Computed values

NiCl2(10-14) with an extra NiCl2 formula unit, reaction Ni* + DME(g) → Ni(DME)* (DME = 1,2-dimethoxyethane) at the added Ni atom (originally bonded to 4 Cl), cell area 1.44 nm²; ωB97M-V//r2SCAN+rVV10 (remark: not checked against measurements); ΔE_rxn for the ligand-uptake step: -1.87 eV
pristine monoclinic ZrO2(-111), surface O atom (bonded to 2 Zr, and to Sn of the adsorbate; 0.1 Å above the adsorbate-free surface's top heavy atom) beside intact adsorbed Sn(NMe2)4, surface coverage 0.75 nm⁻²; HSE06 ΔSCF on r2SCAN+rVV10 geometries (remark: its lab check passed, but had no case like this); EB(O 1s) (adsorbate-free surface E_vac = 0, calibrated to one experimental line): 534.46 eV; ΔBE(O 1s) vs. the substrate peak: -0.72 eV
4H-SiC (space group P63mc), Mg on Si's site next to O on C's site, 4H polytype, charge -1, spin 1/2, on the hexagonal site of C and the quasi-cubic site of Si, about Cs symmetry, nucleus: Si with 4 C at 1.88 to 1.90 Å, 2.72 Å from the atom with the most spin, mean of 2 alike; DFT-HSE06 (remark: the isotropic part lacks core polarization); isotropic HFCC of ²⁹Si: -32.2 MHz; b(²⁹Si) (A∥ = a + 2b): -1.32 MHz
H loss from adsorbed AlH(CH3)2 to give Al(CH3)2* and H* on the Al/Ni termination of NiAl(110) after preadsorption of 7.5 CH3/nm², A = 0.94 nm²; RPBE//rev-vdW-DF2 (remark: the layer rearranges into a higher form than its reference, and a lower one may exist; an adsorbed state may be short-lived; the layer rearranges into a lower form than its reference; the layer has a lower arrangement that the search missed; counts from the reactant's rearranged layer; the top may be too high, as its layer is in a higher form than the reactant's); Ea of the reverse step, with the products adsorbed apart as the reference: 0.50 eV
reaction Ti(N(CH3)2)2Cl2* → Ti(N(CH3)2)2Cl* + Cl* on Si-terminated C49-TiSi2(021) (axes a < c < b); RPBE//rev-vdW-DF2 (remark: no saddle, as the path falls straight to the products); top of the proposed energy profile, with the gas-phase reactant as the zero of energy: 0.59 eV
single Mo adatom on Al(111) with Zn in a quarter of its top layer; r2SCAN+rVV10 in VASP (remark: not checked against measurements; a lower route may have been missed; a lower site may have been missed; the adatom is metastable, as it's lower once it enters or rearranges the surface; it may sink or react before it hops; the adatom is partly embedded, or the surface buckles under it; functionals disagree on its spin; the added element's arrangement is assumed); activation energy for adatom hopping along the easiest direction: 0.321 eV
a free-standing (0001) film of 3 cation layers cut from wurtzite (P63mc) GaN, 2×2 cell, with 3 × (OH⁻ added on the positive face and H⁺ added on the negative face) per 35 Å² cell; PBEsol on r2SCAN+rVV10 geometries (remark: not checked against measurements); E_surf (mean of both faces, relative to the crystal and free H2O at 0 K): 0.23 J m-2; energy relative to bulk wurtzite (P63mc) and isolated H2O at 0 K: 84.9 meV per cation
gaseous InClBr2, name: dibromochloroindium; binary-encounter-Bethe (BEB) theory on G0W0 levels//ωB97X-D3(BJ) (remark: not checked against measurements); 12 eV total electron ionisation (EI) cross-section: 0.395 Å²; 15 eV total electron ionisation (EI) cross-section: 2.91 Å²; 20 eV total electron ionisation (EI) cross-section: 6.81 Å²; 30 eV total electron ionisation (EI) cross-section: 11.4 Å²; 50 eV total electron ionisation (EI) cross-section: 14.9 Å²; 70 eV total electron ionisation (EI) cross-section: 15.3 Å²
the aqueous cleavage of the Hf-O bond of HfF3-OHf(OH)3 (a cluster model of HfO2) by water, 3 further explicit waters, in pure water, hydrolysis; ωB97M-V/C-PCM//B3LYP-D4 (remark: this method missed its lab check; the metal has fewer neighbors than in many solids, so may react far more easily than its film; the metal may hold too few waters; ωB97M-V's barriers on metals are below measured ones; forms with a further bridge, which can be much lower, were left out); Gibbs free energy of activation ΔG‡ at 25 °C for the greatest climb from the reactants or any previously reached minimum: 75.7 kJ mol⁻¹; log10(k_Eyring/s⁻¹) per bond at 25 °C in pure water: -0.5
amorphous Si3N4 substrate covered with NH2 at 4.3 per nm² and NH at 4.3 per nm², etch step (*N)3Si(NH2) + HF(g) + NH3(g) → (*N)3SiF + NH3(g) + NH3(g) (HF replacing NH2, with NH3 as the proton's relay), Si site, reactant r(Si-N) = 1.73, 1.73, 1.79, 1.79 Å, rupture of the 1.73 Å bond, A_cell = 1.16 nm²; transition-state theory on rev-vdW-DF2//r2SCAN+rVV10 (remark: r2SCAN+rVV10 missed its lab check on barriers; a proton is already shared or passed in the adsorbed state; its edge-sharing tetrahedra may be unusually reactive; one patch of a glass that a learned potential made; one site of one small amorphous model; the surface is metastable, as it has a lower form); log10(k/s⁻¹) for barrier crossing from the adsorbed state at 25 °C: -5.7; log10(k/s⁻¹) for barrier crossing from the adsorbed state at 250 °C: 2.3; log10(k/s⁻¹) for barrier crossing from the adsorbed state at 600 °C: 6.6
OsAl (space group Pm-3m), free-standing 0.45 nm diameter [110] nanowire, 5 atoms per repeat, as Al3Os2, 300 K, current along the wire; RPBE on rescaled r2SCAN geometries (remark: not checked against measurements; partly reconstructed from the ideal cut); ballistic conductance: 2.74 G₀; ballistic conductance per unit area: 1.31 ×10¹⁵ S/m²; ballistic conductance per unit area normalised by its bulk value: 0.980; conductivity relative to bulk at the same constant relaxation time: 0.734; majority-spin fraction of the ballistic conductance: 47 %
TeCl⁺ + NiPr2 + 2e⁻ channel in electron ionization of gas-phase TeCl(NiPr2); B2GP-PLYP-D3(BJ)//ωB97X-D3(BJ) (remark: not checked against measurements); thermodynamic threshold energy at 0 K: 10.87 eV
CH2C(CH2)NC(CH2)N* → CH2C(CH2)N* + CH2CN* step on the Ni/Si-terminated NiSi(010) slab (bulk axes ordered b < a < c); r2SCAN+rVV10//rev-vdW-DF2 (remark: not checked against measurements; the surface itself rearranges); surface reaction energy ΔE, each adsorbate in its own cell: -0.49 eV
aqueous Ta-O scission with HCl as the etching species (TaO(OH)2-OTaO(OH)2 cluster for Ta2O5), 3 extra explicit H2O, [preassociated etchant] = 1 M, via initial coordination of the entering group to the metal; ωB97M-V/SMD//B3LYP-D4 (remark: this method missed its lab check; rough, as its top isn't a saddle; the metal has fewer neighbors than in many solids, so may react far more easily than its film; the metal may hold too few waters; ωB97M-V's barriers on metals are below measured ones; forms with a further bridge, which can be much lower, were left out); ΔG‡ component at 25 °C from the electronic energy in vacuum: 158.0 kJ mol⁻¹; continuum solvation contribution to ΔG‡ at 25 °C: -93.0 kJ mol⁻¹; ΔZPE term of the free-energy barrier ΔG‡ at 25 °C: -0.3 kJ mol⁻¹; thermal enthalpy term ΔH‡_therm of the Gibbs energy of activation at 25 °C: -1.9 kJ mol⁻¹; entropic contribution (−TΔS‡) to the Gibbs free energy of activation at 25 °C: 1.2 kJ mol⁻¹
initially bare In0.5Ga0.5As(110), after adsorbing 12.3 Cl per nm², removal of one surface atom as InCl(g), 1.46 nm² cell; RPBE//r2SCAN+rVV10 (remark: not checked against measurements; a rebuilt layer, which a real surface needn't reach; an upper bound; the alloy is an ordered stand-in); ΔE_rem (minimum over sites found, any ligands supplied by the surface): 0.71 eV
the reaction MoH(Cp)* → MoH* + (Cp)* on Si-terminated Mo5Si3(110); RPBE//rev-vdW-DF2 (remark: the saddle has no imaginary mode on a rigid slab); forward activation barrier from the adsorbed reactant: 2.86 eV